r²SCAN gives the (100) surface plane of Ni2Cu5 (C2/m, monoclinic) (12.4-Å-thick slab) a calculated band gap of 0.0 eV.